Simulation summary

[r2SCAN meta-GGA] Al3GaAs4 (Cm, #8): smallest first-neighbour distance of arsenic = 2.452 Å, largest As–ligand distance in the first coordination shell = 2.467 Å
[r2SCAN meta-GGA] TaNbW2As8 (Cm): smallest first-neighbour distance of arsenic = 2.450 Å, largest As–ligand distance in the first coordination shell = 3.024 Å
[GGA-PBE] thortveitite-type Mg2As2O7 (C2/m): smallest first-neighbour distance of arsenic = 1.705 Å, largest As–ligand distance in the first coordination shell = 1.742 Å
[GGA-PBE] In4Ga4P5As3 (Cm): smallest first-neighbour distance of arsenic = 2.479 Å, largest As–ligand distance in the first coordination shell = 2.634 Å